Simulation summary

Compound	Space group	System	Theory	Result
TaW2Mo2Si10	I4/mmm	-	LDA (VWN)	electronic DOS in a window of about ±0.4 eV centered on the Fermi energy 0.178 states/eV per atom
Ni$_8$SnAs$_2$ (001)	P$\bar{1}$	18.0 Å thick film	WC	electronic DOS in a window of about ±0.2 eV centered on the Fermi energy 0.759 states/eV per atom
θ-Al$_2$Cu	-	iridium dopant on a copper site (Ir$_{\mathrm{Cu}}$), x_Ir = 25%	HSE06 hybrid DFT	electronic DOS in a window of about ±0.4 eV centered on the Fermi energy 0.332 states/eV per atom
SrNi4Sn2	-	(101) film, about 8 Å thick	HSE06 hybrid DFT	calculated E$_{gap}$ 0.00 eV